r2SCAN+rVV10 gives monoclinic SnBa5Te6 in C2/m, No. 12 an average second-order on-site IFC of Ba atoms of 61 N/m, an average second-order on-site IFC of Sn atoms of 25 N/m and an average second-order on-site IFC of Te atoms of 54 N/m.
DFT-r2SCAN gives NaBa3RuO6 in R-3c an average second-order on-site IFC of Na atoms of 65 N/m, an average second-order on-site IFC of Ba atoms of 109 N/m, an average second-order on-site IFC of Ru atoms of 506 N/m and an average second-order on-site IFC of O atoms of 138 N/m.
DFT-r2SCAN gives tetragonal Pt2BaS3 in P41212, No. 92 an average second-order on-site IFC of Ba atoms of 41 N/m, an average second-order on-site IFC of Pt atoms of 259 N/m and an average second-order on-site IFC of S atoms of 188 N/m.
r2SCAN+rVV10 gives monoclinic Bi2O2Se in C2/c, No. 15 an average second-order on-site IFC of Bi atoms of 145 N/m, an average second-order on-site IFC of O atoms of 118 N/m and an average second-order on-site IFC of Se atoms of 67 N/m.
DFT-r2SCAN gives tetragonal ZnNdAsO in P4/nmm, No. 129 an average second-order on-site IFC of Nd atoms of 186 N/m, an average second-order on-site IFC of Zn atoms of 76 N/m, an average second-order on-site IFC of As atoms of 112 N/m and an average second-order on-site IFC of O atoms of 164 N/m.
DFT-r2SCAN predicts that hexagonal AlNiSm3S7 in P63, No. 173 has an average second-order on-site IFC of Sm atoms of 124 N/m, an average second-order on-site IFC of Ni atoms of 84 N/m, an average second-order on-site IFC of Al atoms of 221 N/m and an average second-order on-site IFC of S atoms of 123 N/m.
DFT-r2SCAN predicts that monoclinic Ti3Bi4O12 in Pc, No. 7 has an average second-order on-site IFC of Bi atoms of 175 N/m, an average second-order on-site IFC of Ti atoms of 363 N/m and an average second-order on-site IFC of O atoms of 172 N/m.
r2SCAN+U+rVV10 predicts that triclinic W2NCl8 in P-1, No. 2 has an average second-order on-site IFC of W atoms of 394 N/m, an average second-order on-site IFC of N atoms of 202 N/m and an average second-order on-site IFC of Cl atoms of 107 N/m.
r2SCAN+U predicts that rhombohedral NiSiB2O6 in R-3, No. 148 has an average second-order on-site IFC of Ni atoms of 183 N/m, an average second-order on-site IFC of Si atoms of 469 N/m, an average second-order on-site IFC of B atoms of 641 N/m and an average second-order on-site IFC of O atoms of 406 N/m.
DFT-r2SCAN gives orthorhombic CaB5O7F3 in Cmc21, No. 36 an average second-order on-site IFC of Ca atoms of 107 N/m, an average second-order on-site IFC of B atoms of 610 N/m, an average second-order on-site IFC of O atoms of 473 N/m and an average second-order on-site IFC of F atoms of 204 N/m.
DFT-r2SCAN gives monoclinic MoTe2O7 in P21/c, No. 14 an average second-order on-site IFC of Mo atoms of 786 N/m, an average second-order on-site IFC of Te atoms of 400 N/m and an average second-order on-site IFC of O atoms of 239 N/m.
DFT-r2SCAN predicts that monoclinic ZrAs2O7 in C2/c, No. 15 has an average second-order on-site IFC of Zr atoms of 363 N/m, an average second-order on-site IFC of As atoms of 793 N/m and an average second-order on-site IFC of O atoms of 286 N/m.
r2SCAN+U gives orthorhombic MnBaLiO3 in Cmcm, No. 63 an average second-order on-site IFC of Li atoms of 63 N/m, an average second-order on-site IFC of Ba atoms of 94 N/m, an average second-order on-site IFC of Mn atoms of 339 N/m and an average second-order on-site IFC of O atoms of 151 N/m.
r2SCAN+rVV10 gives CrAsSe3 in Pnma an average second-order on-site IFC of Cr atoms of 174 N/m, an average second-order on-site IFC of As atoms of 115 N/m and an average second-order on-site IFC of Se atoms of 120 N/m.
DFT-r2SCAN gives tetragonal AlLaGe in I41md, No. 109 an average second-order on-site IFC of La atoms of 108 N/m, an average second-order on-site IFC of Al atoms of 118 N/m and an average second-order on-site IFC of Ge atoms of 119 N/m.
r2SCAN+rVV10 predicts that orthorhombic PbRb3Cl5 in Pnma, No. 62 has an average second-order on-site IFC of Rb atoms of 35 N/m, an average second-order on-site IFC of Pb atoms of 71 N/m and an average second-order on-site IFC of Cl atoms of 40 N/m.
DFT-r2SCAN gives rhombohedral Nb4SnBa6O18 in R-3m, No. 166 an average second-order on-site IFC of Ba atoms of 108 N/m, an average second-order on-site IFC of Sn atoms of 389 N/m, an average second-order on-site IFC of Nb atoms of 516 N/m and an average second-order on-site IFC of O atoms of 182 N/m.
r2SCAN+U predicts that tetragonal VNiMg14O16 in P4/mmm, No. 123 has an average second-order on-site IFC of Mg atoms of 189 N/m, an average second-order on-site IFC of Ni atoms of 207 N/m, an average second-order on-site IFC of V atoms of 297 N/m and an average second-order on-site IFC of O atoms of 199 N/m.
DFT-r2SCAN predicts that Al7C3N3 in P63mc has an average second-order on-site IFC of Al atoms of 284 N/m, an average second-order on-site IFC of C atoms of 341 N/m and an average second-order on-site IFC of N atoms of 277 N/m.
r2SCAN+U gives rhombohedral V2Ni2SrO8 in R-3, No. 148 an average second-order on-site IFC of Sr atoms of 45 N/m, an average second-order on-site IFC of Ni atoms of 200 N/m, an average second-order on-site IFC of V atoms of 783 N/m and an average second-order on-site IFC of O atoms of 240 N/m.
r2SCAN+U predicts that Mg6CoMnO8 in P4/mmm has an average second-order on-site IFC of Mg atoms of 170 N/m, an average second-order on-site IFC of Co atoms of 207 N/m, an average second-order on-site IFC of Mn atoms of 200 N/m and an average second-order on-site IFC of O atoms of 180 N/m.
DFT-r2SCAN gives orthorhombic Zr2PrF11 in Ibam, No. 72 an average second-order on-site IFC of Pr atoms of 243 N/m, an average second-order on-site IFC of Zr atoms of 469 N/m and an average second-order on-site IFC of F atoms of 120 N/m.
DFT-r2SCAN gives Al(SeO4)F in C2/c an average second-order on-site IFC of Al atoms of 315 N/m, an average second-order on-site IFC of Se atoms of 1003 N/m, an average second-order on-site IFC of O atoms of 311 N/m and an average second-order on-site IFC of F atoms of 176 N/m.
DFT-r2SCAN predicts that face-centered cubic Ac has an average second-order on-site IFC of Ac atoms of 30 N/m.